DFT results

With ωB97X-D3(BJ), we obtain for the transition structure for formation of HfHF3 and SiHCl2F via gas-phase ligand exchange of HfF4 with SiH2Cl2 (S = 0 pathway, step 1 of 2) a Si–F distance (bond formed in the reaction) of 1.76 Å and a Si-F Mayer bond order (bond formed by the reaction) of 0.74.
Calculations on an O atom (bonded to 2 In and 1 Ga at 1.82 to 2.27 Å) in amorphous InGaO_x (In/Ga = 1/1) (defect-free quenched configuration #3) with r2SCAN with semicore states (remark: such values missed their lab check; a learned potential made the glass) yield a NQCC C_Q for ¹⁷O of 5.95 MHz.
With HSE06, we obtain for an O vacancy (charge +1; the missing O was bonded to 1 In and 2 Ga; nearest metals Ga at 1.8 Å, Ga at 2.0 Å, In at 2.5 Å, In at 3.2 Å and Ga at 3.7 Å) in amorphous InGaZnO4 (cooled at 3 K/ps) (remark: not checked against measurements; a learned potential made the glass) a ΔE vs. the mean of the q+1 and q−1 charge states (state q never stable if ΔE > 0) of 1.59 eV.
With r2SCAN ΔSCF on r2SCAN+rVV10 geometries, we obtain for a Hf atom (in C10H18HfNO; bonded to O, N and 5 C, and to O of the surface) of the adsorbed product of the step O-Hf(C5H5)(NMe2)2* + iPrOH → O-Hf(C5H5)(NMe2)(OiPr)* + HNMe2 (earlier: HfCp(NMe2)3 binds at O-H and loses NMe2 as HNMe2) on α-cristobalite SiO2(101) surface with 4.9 single silanol groups per nm² (areal coverage of 0.61 per square nanometer) (remark: its lab check passed, but had no case like this; its calibration, in a metal, may not carry over; the product may have lower forms; less sure for a transition metal in a compound) a Hf 4f7/2 BE (vs. E_vac of the adsorbate-free surface, one-point calibration to experiment) of 21.48 eV.